DFT results

crystal  case  method  remark  result
adsorbate-free amorphous Al$_2$O$_3$  reaction Ru(tmm)(CO)3 → RuC7H6O3* (in which its C bonds to the surface's O; Ru(tmm)(CO)3 = tricarbonyl(trimethylenemethane)ruthenium), 1.11 nm² cell, gas at 10 Pa  transition-state theory on rev-vdW-DF2//r²SCAN+rVV10  this method missed its lab check on sticking probabilities; one patch of a glass that a learned potential made; the adsorbed molecule has a nearly broken bond; with estimated vibrations  decadic logarithm of the rate coefficient in s⁻¹ for reaction out of the adsorbed state at 250 °C 6.2
O-bound bis(tert-butylimido)(dimethylamido)molybdenum fragment from the reaction of Mo(NtBu)2(NMe2)2 with surface O-H (byproduct HNMe2) on amorphous HfO$_2$ having 6.7 OH per nm²  H2 adsorbed, 2.39 nm² cell  r²SCAN+rVV10  not checked against measurements; one patch of a glass that a learned potential made; the reference surface relaxed to a lower form  molecular E$_{ads}$, negative for exothermic adsorption -0.08 eV
a-SiO$_2$ with an OH site density of 4.1 sites/nm²  reaction O-H* + Mo(MeCp)(CO)2(NO) → O-Mo(CO)2(NO)* + MeCpH (Mo(MeCp)(CO)2(NO) = dicarbonyl(methylcyclopentadienyl)(nitrosyl)molybdenum) at a full inhibitor layer of acetic acid (bound by AcOH + OH* → C2H3O2* + H2O; 3.4 per nm²), less one molecule per cell,, 1.45 nm² cell  ωB97M-V//r²SCAN+rVV10  not checked against measurements; a higher saddle may lie on the way; an unconfirmed saddle; one patch of a glass that a learned potential made; the slab has a lower form  E$_{TS}$ relative to the separated reactants 1.08 eV; activation energy from the adsorbed state 1.94 eV; increase in TS energy caused by the inhibitor, relative to the uninhibited surface, each at its best site 0.34 eV
Si(100)-(2×1), with one H on each dimer atom  reaction Si-H* + Hf(OiPr)4 → Si-Hf(OiPr)3* + iPrOH (Hf(OiPr)4 = tetraisopropoxohafnium), 2.36 nm² cell, gas at 10 Pa  transition-state theory on ωB97M-V//r²SCAN+rVV10  r2SCAN+rVV10 missed its lab check on sticking probabilities; with estimated vibrations  common logarithm of the net per-site reaction rate in s⁻¹ at 150 °C, competition from other reactions ignored -8.3; common logarithm of the net per-site reaction rate in s⁻¹ at 250 °C, competition from other reactions ignored -7.2; common logarithm of the net per-site reaction rate in s⁻¹ at 350 °C, competition from other reactions ignored -6.5; common logarithm of the net per-site reaction rate in s⁻¹ at 450 °C, competition from other reactions ignored -6.0
bare TaN(100), cubic phase, distorted  reaction butanal → C4H7O* + H* (by C-H scission, with the H going to the surface's N), 1.54 nm² cell  r²SCAN+rVV10  its electronic state is in doubt; the ideal slab's distortion is peculiar to this cell  Bader partial charge on the reacting Ta atom in the transition-state structure 1.99 e; Bader partial charge on the reacting N atom in the transition-state structure -1.69 e; Bader partial charge on the reacting C atom in the transition-state structure -0.36 e; Bader partial charge on the reacting H atom in the transition-state structure 0.35 e
clean Co(0001) surface  bis(ethylcyclopentadienyl)ruthenium adsorbed on a full inhibitor layer of butylphosphonic acid (bound by BuPO3H2 → PC4H10O3* + ½ H2; 5.4 per nm²), 1.47 nm² cell  rev-vdW-DF2//r²SCAN+rVV10  not checked against measurements  molecular E$_{ads}$, negative for exothermic adsorption -0.44 eV
bare NiSi(010) surface, indexed in Pnma with b as the shortest axis  reaction RuCp2 → Ru(C5H5)* + C5H5* (RuCp2 = bis(cyclopentadienyl)ruthenium), 1.13 nm² cell  r²SCAN+rVV10  this method missed its lab check on barriers; a higher saddle may lie on the way; a structure isn't fully relaxed; crowded by its periodic images; the adsorbed molecule has a nearly broken bond; the path was followed in a higher electronic state; the slab has a lower form  activation energy from the adsorbed state 1.50 eV
a-Si$_3$N$_4$ slab terminated by NH$_2$ (4.3 nm⁻²) and NH (4.3 nm⁻²)  reaction N-H* + Hf(NMe2)4 → N-Hf(NMe2)3* + HNMe2 (Hf(NMe2)4 = tetrakis(dimethylamido)hafnium) at a full inhibitor layer of benzoic acid (bound by PhCOOH + NH2* → C7H5O2* + NH3; 4.3 per nm²), less one molecule per cell,, 1.16 nm² cell  ωB97M-V//r²SCAN+rVV10  not checked against measurements; a higher saddle may lie on the way; its edge-sharing tetrahedra may be unusually reactive; one patch of a glass that a learned potential made; the slab has a lower form  E$_{TS}$ relative to the separated reactants 2.60 eV; activation energy from the adsorbed state 3.42 eV; increase in TS energy caused by the inhibitor, relative to the uninhibited surface, each at its best site 3.58 eV
W(110), with half a layer of O in threefold hollows (2×1)  reaction Ru(EtCp)2 → C14H17Ru* + H* (by C-H scission, on the surface's metal atoms; Ru(EtCp)2 = bis(ethylcyclopentadienyl)ruthenium), 1.13 nm² cell, gas at 10 Pa  transition-state theory on r²SCAN+rVV10  this method missed its lab check on sticking probabilities  k$_B$ T² d ln k/dT for the reaction from the adsorbed state at 250 °C 0.44 eV; log10 of the frequency factor for reaction of the adsorbed molecule in s⁻¹ at 250 °C 12.4; decadic logarithm of the rate coefficient in s⁻¹ for reaction out of the adsorbed state at 250 °C 8.2; log10 of the backward rate constant (s⁻¹) at 250 °C 3.8; log10 of the probability of reaction per gas-surface collision at 250 °C -0.2
clean Cu(111) surface  Si(NCO)4 adsorbed on a full inhibitor layer of aniline (bound by aniline → C6H6N* + ½ H2; 5.4 per nm²), less one molecule per cell,, 1.48 nm² cell, gas at 10 Pa  transition-state theory on r²SCAN+rVV10  not checked against measurements; with estimated vibrations  log10 of the equilibrium fractional coverage of the molecular (non-dissociated) precursor state at 250 °C, ignoring its reactions -10.1
a-InGaZnO$_4$ with an OH site density of 6.9 sites/nm²  reaction O-H* + Ru(EtCp)2 → O-Ru(EtCp)* + EtCpH (Ru(EtCp)2 = bis(ethylcyclopentadienyl)ruthenium) at a full inhibitor layer of aniline (bound by aniline + OH* → C6H6N* + H2O; 4.3 per nm²), less one molecule per cell,, 1.16 nm² cell, gas at 10 Pa  transition-state theory on r²SCAN+rVV10  not checked against measurements; a spectator ligand has slipped on or left its metal; an upper limit; from a constrained structure, not a true saddle; one patch of a glass that a learned potential made; the slab has a lower form; with estimated vibrations  log10 of the backward rate constant (s⁻¹) at 250 °C 10.9; log10 of the probability of reaction per gas-surface collision at 250 °C -31.4
a-Ta$_2$O$_5$/O-Mo(PhEt)(PhEt·H)* with 4.7 OH nm⁻², formed via O-H* + Mo(PhEt)2 → O-Mo(PhEt)(PhEt·H)*  reaction Mo(PhEt)(PhEt·H)* + H2 → MoH(PhEt)* + PhEt·H2, 1.27 nm² cell  optB88-vdW//r²SCAN+rVV10  not checked against measurements; a lower path may exist; a structure isn't fully relaxed; includes a rearrangement of the surface; one patch of a glass that a learned potential made; the precursor's own reaction is doubtful; the reference surface isn't in its lowest form; the saddle may be that of another motion; the slab has a lower form; the surface rearranged as it relaxed  activation energy from the adsorbed state 1.01 eV
bare TiN(100)  reaction Mo(cht)(CO)3 → C10H7MoO3* + H* (by C-H scission, on the surface's metal atoms; Mo(cht)(CO)3 = tricarbonyl(cycloheptatriene)molybdenum) at a full inhibitor layer of 3-hexyne (bound by hexyne → C6H9* + ½ H2; 2.8 per nm²), less one molecule per cell,, 1.78 nm² cell  optB88-vdW//r²SCAN+rVV10  not checked against measurements; from a constrained structure, not a true saddle; its electronic state is in doubt; other bonds change too  activation energy from the adsorbed state 1.62 eV
hydroxylated rutile SnO$_2$(110), with 4.7 terminal OH and 4.7 bridging OH per nm²  reaction O-[C3H9Si]* + MoO2Cl2 → O-MoOCl2(O[C3H9Si])* at a full inhibitor layer of (dimethylamino)trimethylsilane (bound by SiMe3(NMe2) + H* → SiC3H9* + C2H7N; 2.3 per nm²), less one molecule per cell,, 1.29 nm² cell  optB88-vdW//r²SCAN+rVV10  not checked against measurements; sensitive to the slab's thickness  ΔE$_{rxn}$ (separated reactants → adsorbed products) -0.71 eV
disordered RuO2 layer on Ru(0001), with 3.8 OH per nm² (a model of ruthenium's native oxide), carrying the product of O-H* + Ru(tmm)(CO)3 → O-Ru(CO)3(tmm·H)*  H2 adsorbed, 1.57 nm² cell  r²SCAN+rVV10  not checked against measurements; one patch of a glass that a learned potential made; the reference surface relaxed to a lower form  molecular E$_{ads}$, negative for exothermic adsorption -0.12 eV
OH-terminated wz-CoO(0001), 5.7 bridge-bonded OH per nm², a model for cobalt's native oxide  reaction MoO2Cl2 → MoO2Cl* + Cl* at a full inhibitor layer of butylphosphonic acid (bound by BuPO3H2 → PC4H10O3* + H*; 2.8 per nm²), less one molecule per cell,, 1.40 nm² cell  optB88-vdW//r²SCAN+rVV10  not checked against measurements; the inhibitors move aside, over an unknown barrier; this method nearly closes the oxide's gap  E$_{TS}$ relative to the separated reactants -2.43 eV; increase in TS energy caused by the inhibitor, relative to the uninhibited surface, each at its best site -0.16 eV; ΔE$_{rxn}$ (separated reactants → adsorbed products) -2.55 eV
OH-terminated a-TiO$_2$ (4.1 groups/nm²) following O–H* + Mo[N(CH3)2]4(g) → O–Mo[N(CH3)2]3* + HN(CH3)2(g)  reaction Mo(NMe2)3* + H2 → MoH(NMe2)2* + HNMe2, 1.46 nm² cell, gas at 10 Pa  transition-state theory on HSE06-D3(BJ)//r²SCAN+rVV10  not checked against measurements; a lower path may exist; its electronic state is in doubt; one patch of a glass that a learned potential made; the precursor's own reaction is doubtful; the product can fall back, so it assumes a further step that takes 1 s  common logarithm of the net per-site reaction rate in s⁻¹ at 150 °C, competition from other reactions ignored -10.0; common logarithm of the net per-site reaction rate in s⁻¹ at 250 °C, competition from other reactions ignored -6.9; common logarithm of the net per-site reaction rate in s⁻¹ at 350 °C, competition from other reactions ignored -4.8; common logarithm of the net per-site reaction rate in s⁻¹ at 450 °C, competition from other reactions ignored -3.3
clean Ru(0001) surface  reaction Co(CO)3(NO) → Co(CO)3(NO)* (between the inhibitors) at a full inhibitor layer of (dimethylamino)trimethylsilane (bound by SiMe3(NMe2) → SiC5H14N* + ½ H2; 1.9 per nm²), 1.57 nm² cell, gas at 10 Pa  transition-state theory on optB88-vdW//r²SCAN+rVV10  not checked against measurements; from a constrained structure, not a true saddle; the inhibitors move aside, over an unknown barrier; the top may be a constrained point on the way into the layer; with estimated vibrations  common logarithm of the net per-site reaction rate in s⁻¹ at 150 °C, competition from other reactions ignored -4.4; common logarithm of the net per-site reaction rate in s⁻¹ at 250 °C, competition from other reactions ignored -3.7; common logarithm of the net per-site reaction rate in s⁻¹ at 350 °C, competition from other reactions ignored -3.2
clean Mo(110) surface  MoF6 adsorbed on a full inhibitor layer of butanethiol (bound by BuSH → C4H9S* + ½ H2; 5.9 per nm²), 1.54 nm² cell  transition-state theory on r²SCAN+rVV10  not checked against measurements; each molecule is taken to wait as the bound ion; the adsorbed precursor is ionized, so this holds only at about one per cell; with estimated vibrations  Arrhenius activation energy for molecular desorption (400 °C) 1.40 eV; log10 of the desorption prefactor of the molecularly adsorbed species in s⁻¹ at 400 °C 15.3; lg(k$_{des}$/s⁻¹), molecular desorption, T = 250 °C 1.8; lg(k$_{des}$/s⁻¹), molecular desorption, T = 400 °C 4.8; lg(k$_{des}$/s⁻¹), molecular desorption, T = 550 °C 6.7
a-WO$_3$ with 4.1 OH/nm² (W native oxide model)  reaction [C2H3O2]* + MoCl5 → Cl* + [C2H3O2]MoCl4 at a full inhibitor layer of acetic acid (bound by AcOH + OH* → C2H3O2* + H2O; 3.4 per nm²), less one molecule per cell,, 1.46 nm² cell, gas at 10 Pa  transition-state theory on rev-vdW-DF2//r²SCAN+rVV10  not checked against measurements; from a constrained structure, not a true saddle; one patch of a glass that a learned potential made; with estimated vibrations  k$_B$ T² d ln k/dT for the reaction from the adsorbed state at 400 °C 1.31 eV; decadic logarithm of the rate coefficient in s⁻¹ for reaction out of the adsorbed state at 400 °C 3.4; log10 of the backward rate constant (s⁻¹) at 400 °C 5.9; log10 of the probability of reaction per gas-surface collision at 400 °C -7.5
hydroxylated hexagonal La2O3(0001), with 10.0 OH per nm²  MoCl5 adsorbed, 1.20 nm² cell, gas at 10 Pa  transition-state theory on ωB97M-V//r²SCAN+rVV10  not checked against measurements; includes a rearrangement of the surface; the slab has a lower form; the surface has many forms, and lower ones may exist  log10 of the equilibrium fractional coverage of the molecular (non-dissociated) precursor state at 250 °C, ignoring its reactions 0.0
hydroxylated monoclinic ZrO2(-111), with 4.5 bridging OH per nm², carrying the product of Mo(PhEt)2 → Mo(PhEt)* + PhEt  H2 adsorbed, 1.33 nm² cell, gas at 10 Pa  transition-state theory on optB88-vdW//r²SCAN+rVV10  not checked against measurements; the precursor's own reaction is doubtful  log10 of the equilibrium fractional coverage of the molecular (non-dissociated) precursor state at 250 °C, ignoring its reactions -7.6
bare (110) face of NiAl  reaction Hf(OtBu)4 → Hf(OtBu)3* + OtBu* (Hf(OtBu)4 = tetrakis(tert-butoxo)hafnium), 0.92 nm² cell, gas at 10 Pa  transition-state theory on r²SCAN+rVV10  this method missed its lab check on sticking probabilities; crowded by its periodic images; the product can fall back, so it assumes a further step that takes 1 s; the saddle may be that of another motion; with estimated vibrations  common logarithm of the net per-site reaction rate in s⁻¹ at 150 °C, competition from other reactions ignored -12.4; common logarithm of the net per-site reaction rate in s⁻¹ at 250 °C, competition from other reactions ignored -12.2; common logarithm of the net per-site reaction rate in s⁻¹ at 350 °C, competition from other reactions ignored -13.6; common logarithm of the net per-site reaction rate in s⁻¹ at 450 °C, competition from other reactions ignored -14.5
pristine C54-TiSi$_2$(001)  dimethylbis(methylcyclopentadienyl)hafnium adsorbed, 1.57 nm² cell  transition-state theory on r²SCAN+rVV10  not checked against measurements; includes a rearrangement of the surface; the slab has a lower form  Arrhenius activation energy for molecular desorption (250 °C) 1.66 eV; log10 of the desorption prefactor of the molecularly adsorbed species in s⁻¹ at 250 °C 18.3; lg(k$_{des}$/s⁻¹), molecular desorption, T = 150 °C -1.6; lg(k$_{des}$/s⁻¹), molecular desorption, T = 250 °C 2.2; lg(k$_{des}$/s⁻¹), molecular desorption, T = 350 °C 4.8; lg(k$_{des}$/s⁻¹), molecular desorption, T = 450 °C 6.6
amorphous MoO3 with 4.1 OH per nm² (a model of molybdenum's native oxide)  reaction [C4H10O3P]* + Ru(tmm)(CO)3 → [C4H10O3P]Ru(tmm)(CO)2* + CO (Ru(tmm)(CO)3 = tricarbonyl(trimethylenemethane)ruthenium) at a full inhibitor layer of butylphosphonic acid (bound by BuPO3H2 + OH* → PC4H10O3* + H2O; 3.4 per nm²), 1.46 nm² cell  r²SCAN+rVV10  an unconfirmed saddle; one patch of a glass that a learned potential made  reacting Ru···O separation at the transition state 2.72 Å; reacting Ru···C separation at the transition state 2.75 Å
bare Cu(111) versus β-Si3N4(0001) with 6.0 Cl and 6.0 NH per nm²  initial uptake of HfCl4 with no inhibitor, precursor at 10 Pa  transition-state theory on optB88-vdW//r²SCAN+rVV10 (no better than guessing on published processes)  r2SCAN+rVV10 missed its lab check on sticking probabilities; first steps on ideal surfaces, not a film's selectivity; the limits are for a further step that takes 1 s or no time; this approach missed its lab check on selectivity; uptake on chlorinated Si3N4 may be too low  lower limit of log10 of the uptake rate on Cu(111) over that on chlorinated Si3N4 (150 °C) 34.7; lower limit of log10 of the uptake rate on Cu(111) over that on chlorinated Si3N4 (250 °C) 25.8; lower limit of log10 of the uptake rate on Cu(111) over that on chlorinated Si3N4 (350 °C) 19.8; upper limit of log10 of the uptake rate on Cu(111) over that on chlorinated Si3N4 (150 °C) 42.8; upper limit of log10 of the uptake rate on Cu(111) over that on chlorinated Si3N4 (250 °C) 35.4; upper limit of log10 of the uptake rate on Cu(111) over that on chlorinated Si3N4 (350 °C) 30.4